Simulation summary

According to HSE06, a Si atom (bonded to 4 O at 1.60 to 1.62 Å; 6.1 Å into the amorphous SiO2 from the interface) in a stack of SiO₂-covered Si(001) (model #4) (remark: one small model of the interface) has an IAO-derived net atomic charge q(Si) in the ground state of 1.86 e. At the r2SCAN level, interfacial Bi in the Cu(111)/Al₂O₃(0001) coincidence interface (alpha polymorph of Al₂O₃, Al-terminated) (substituting for Cu 1.4 Å from the interface plane, one solute atom per 0.72 nm², matched at 13:4 surface cells, rotated by 13.9°, Al₂O₃ strained by -4.2% and -4.2%) (remark: not checked against measurements; an idealized interface, with no sites tried inside the Al2O3; the cell's two interfaces act on each other across the thin layer) shows an E_seg vs. substitutional solute in bulk Cu (E_seg < 0: segregation favored) of -1.06 eV. According to ωB97M-V//r²SCAN+rVV10, adsorbed N₂ on a hydroxylated rutile SnO₂(110) slab with 4.7 terminal OH and 4.7 bridging OH per square nanometre (molecularly adsorbed at 0.78 per nm²) (remark: not checked against measurements; depends on the slab's thickness) has an adsorption energy, negative when adsorption is favourable of -0.16 eV. According to harmonic transition-state theory on rev-vdW-DF2, the reaction Ti(N(CH3)2)3(Cp)* + H* → Ti(N(CH3)2)3* + CpH* on N/Ti-terminated TiN(100) (remark: this method missed its lab check on barriers; the path may rise further; a lower path, on which other bonds change too, may exist; only an estimate, as no saddle converged) has a log10 of the forward rate coefficient in s⁻¹ per surface site at 200 °C, for unit coverages of the reactants of -5.6, a log10 of the forward rate coefficient in s⁻¹ per surface site at 300 °C, for unit coverages of the reactants of -2.2, a log10 of the forward rate coefficient in s⁻¹ per surface site at 400 °C, for unit coverages of the reactants of 0.2 and a log10 of the site-normalized backward rate constant in s⁻¹ at unit coverages, 300 °C of -11.2.